Y2CrMnO6 (space group P-6m2), +2.4% biaxial strain in the (10-10) plane
functional: DFT (PBE)
DOS within ~0.2 eV of EF: 0.239 states/eV per atom
spin polarisation in the vicinity of the Fermi level: 100 %
largest local magnetic moment (spin contribution): 3.637 μ_B
ΔE vs. the undeformed cell: 9.778 meV per atom
avg. in-plane stress (+ = tension): 5.151 GPa

MnNi (space group Amm2), +3% uniaxial strain along [010]
functional: DFT (r2SCAN)
net spin moment: 0.00 μB/atom

Pb2ZrTiO6 (space group Fm-3m)
functional: WC
directionally averaged hole effective mass (harmonic mean): 0.449 mₑ

rhombohedral NiRu (space group R-3m, No. 166), (0001)-plane biaxial strain: +3%
functional: SevenNet-0 (machine-learned potential)
ΔE vs. the undeformed cell: 31.00 meV per atom
avg. in-plane stress (+ = tension): 12.48 GPa

GeSiO3, two-dimensional crystal
functional: DFT (r2SCAN)
IP: 6.25 eV

trigonal Pt2TiSeTe5 (space group P3m1, No. 156)
functional: DFT (LDA)
net spin moment: 0.00 μB/atom

trigonal HgCdTe2 (space group P3m1, No. 156), P3m1 site ordering, fraction of unlike pairs = 12%
functional: PET-MAD-S 1.6 (machine-learned potential)
volume: 35.4 Å^3/atom

trigonal ZnCd2I6 (space group P-3m1, No. 164)
functional: PBE+D3(BJ)
crystal density: 5.670 g/cm³
average nearest-neighbor distance: 2.950 angstrom
lattice constant a: 4.168 angstrom
lattice parameter c: 20.47 angstrom
mean distance d_avg of the 3 nearest atoms from the I site: 2.950 angstrom

tetragonal CdSnSe2 (space group P4/mmm, No. 123), ε_[001] = -2.4%, uniaxial
functional: DFT (PBE)
volume: 25.2 Å^3/atom

tetragonal Y2O2Te (space group I4/mmm, No. 139), (001)-plane biaxial strain: +1%
functional: DFT (r2SCAN)
conduction-band effective mass: 1.62 mₑ

antifluorite CoLi6O4
functional: PBEsol+U
net spin moment: 0.27 μB/atom

trigonal In6PAs3Sb2 (space group P3m1, No. 156), (0001)-plane biaxial strain: +1.2%
functional: DFT (PBE)
remark: doubtful: the k-mesh, or the interpolation on it, may be too coarse
minimum first-shell coordination distance d_min of Sb: 3.101 angstrom
maximum distance from Sb to its first-shell neighbors: 3.137 angstrom

rhombohedral AlTiI6 (space group R3, No. 146), keeping the TiCrI6 lattice
functional: rVV10
single-crystal elastic constant C44: 7.43 GPa
largest local magnetic moment (spin contribution): 0.798 μ_B

MgZn2S3 (space group Cm), Imm2 order
functional: DFT (LDA)
volume: 19.7 Å^3/atom

akimotoite (MgSiO3) (space group R-3)
functional: GW (G₀W₀@PBE)
calculated direct band gap: 8.903 eV
lab value: MgSiO3 (enstatite, Pbca): band gap = 8.8 eV (300 K, normal-incidence specular reflectance)

trigonal Zn6Hg2S7Se (space group P3m1, No. 156), (11-20)-plane biaxial strain: +2%
functional: Stillinger-Weber (force field)
volume: 21.8 Å^3/atom